Calculated properties

tetragonal Ag<sub>2</sub>BeCl<sub>4</sub> [I-42m] by GFN1-xTB (tight binding) → Debye temperature from elastic wave velocities 130.8 K
hexagonal GaAl<sub>5</sub>Ag<sub>12</sub> [P-62m] by PET-OMat-S (machine-learned potential) → Debye temperature from elastic wave velocities 263.3 K